gaseous CuMe2⁺ (rearranged, cation of: dimethylcopper) was studied in ωB97M-V//ωB97X-D3(BJ), where its ground-state spin multiplicity equals 1.
gaseous Zr(NH2)2 (name: diamidozirconium) was studied in ωB97M-V//ωB97X-D3(BJ) (remark: a ground state's spin is unsure; spin-contaminated), where its ground-state spin multiplicity equals 1.
Within ωB97M-V//ωB97X-D3(BJ), gaseous PtBr(CO)2⁻ (anion of: bromodicarbonylplatinum) is found to have a ground-state spin multiplicity of 1.
gaseous RuO2(NH2O)(OH) was studied in ωB97M-V//ωB97X-D3(BJ), where its ground-state spin multiplicity equals 1.
gaseous W(CO)3(N2)⁻ (anion of: tricarbonyl(dinitrogen)tungsten) was studied in ωB97M-V//ωB97X-D3(BJ), where its ground-state spin multiplicity equals 2.
Within ωB97M-V//ωB97X-D3(BJ), gaseous Ni(NH2)2⁻ (anion of: diamidonickel) (remark: a structure keeps a stray imaginary mode) is found to have a ground-state spin multiplicity of 2.
gaseous CoCp(OH2)⁻ (rearranged, anion of: aqua(cyclopentadienyl)cobalt) was studied in ωB97M-V//ωB97X-D3(BJ), where its ground-state spin multiplicity equals 2.
gaseous Zr(SH) (name: (sulfanyl)zirconium) was studied in ωB97M-V//ωB97X-D3(BJ) (remark: a ground state's spin is unsure; the neutral has a lower form), where its ground-state spin multiplicity equals 4.
Within ωB97M-V//ωB97X-D3(BJ), gaseous La(OMe)⁻ (anion of: methoxolanthanum) is found to have a ground-state spin multiplicity of 2.
gaseous Ni(HCOO)Cp was studied in ωB97M-V//ωB97X-D3(BJ), where its ground-state spin multiplicity equals 3.
gaseous W(SiH3O)(OH)Cl2 was studied in ωB97M-V//ωB97X-D3(BJ), where its ground-state spin multiplicity equals 3.
Within ωB97M-V//ωB97X-D3(BJ), gaseous MnCp(OH)⁻ (anion of: (cyclopentadienyl)(hydroxo)manganese) is found to have a ground-state spin multiplicity of 5.
gaseous SiCl(OH) (name: chloro(hydroxo)silicon) was studied in ωB97M-V//ωB97X-D3(BJ), where its ground-state spin multiplicity equals 1.
gaseous PbOCl⁻ (anion of: chlorooxolead) was studied in ωB97M-V//ωB97X-D3(BJ), where its ground-state spin multiplicity equals 1.
Within ωB97M-V//ωB97X-D3(BJ), gaseous TiCpMe⁻ (anion of: (cyclopentadienyl)(methyl)titanium) (remark: a ground state's spin is unsure; more diffuse functions might bind the anion more) is found to have a ground-state spin multiplicity of 4.
Within ωB97M-V//PBE0-D3(BJ), gaseous In(Me-amd) (Me-amd: N,N'-dimethylacetamidinato) is found to have a ground-state spin multiplicity of 1.
gaseous Zr(MeCp)Me⁺ (cation of: methyl(methylcyclopentadienyl)zirconium) was studied in ωB97M-V//ωB97X-D3(BJ), where its ground-state spin multiplicity equals 2.
gaseous IrF(CO)⁺ (cation of: carbonylfluoroiridium) was studied in ωB97M-V//ωB97X-D3(BJ), where its ground-state spin multiplicity equals 2.
Within ωB97M-V//ωB97X-D3(BJ), gaseous TaF3(OH)⁻ (anion of: trifluoro(hydroxo)tantalum) is found to have a ground-state spin multiplicity of 1.
gaseous TiEtCl⁻ (rearranged, anion of: chloro(ethyl)titanium) was studied in ωB97M-V//ωB97X-D3(BJ) (remark: a ground state's spin is unsure), where its ground-state spin multiplicity equals 4.
Within ωB97M-V//ωB97X-D3(BJ), gaseous Ir(O2CH)3⁺ (cation of: tris(formato)iridium) is found to have a ground-state spin multiplicity of 2.
gaseous SbH was studied in ωB97M-V//PBE0-D3(BJ), where its ground-state spin multiplicity equals 3.
Within ωB97M-V//PBE0-D3(BJ), gaseous IrI2 (remark: spin-orbit coupling is treated only roughly) is found to have a ground-state spin multiplicity of 4.
Within ωB97M-V//ωB97X-D3(BJ), gaseous MoCpF2⁻ (anion of: (cyclopentadienyl)difluoromolybdenum) is found to have a ground-state spin multiplicity of 3.
gaseous WCl5(OH2)⁻ (anion of: aquapentachlorotungsten) was studied in ωB97M-V//ωB97X-D3(BJ), where its ground-state spin multiplicity equals 3.
gaseous ReI5 was studied in ωB97M-V//PBE0-D3(BJ), where its ground-state spin multiplicity equals 3.
Within ωB97M-V//PBE0-D3(BJ), gaseous Sn(iPr-amd)2 (iPr-amd: N,N'-diisopropylacetamidinato) is found to have a ground-state spin multiplicity of 1.
gaseous Rh(hfac)(cod) (cod: 1,5-cyclooctadiene, hfac: hexafluoroacetylacetonato) was studied in ωB97M-V//PBE0-D3(BJ), where its ground-state spin multiplicity equals 1.
gaseous RuHF4 was studied in ωB97M-V//PBE0-D3(BJ), where its ground-state spin multiplicity equals 4.
Within ωB97M-V//ωB97X-D3(BJ), gaseous GeCl2(NEt2)⁺ (cation of: dichloro(diethylamido)germanium) (remark: the ion is at best metastable) is found to have a ground-state spin multiplicity of 1.
Within ωB97M-V//ωB97X-D3(BJ), gaseous MoCl(CO)3⁻ (anion of: tricarbonylchloromolybdenum) is found to have a ground-state spin multiplicity of 1.
Within ωB97M-V//ωB97X-D3(BJ), gaseous MoMe2 (name: dimethylmolybdenum) is found to have a ground-state spin multiplicity of 5.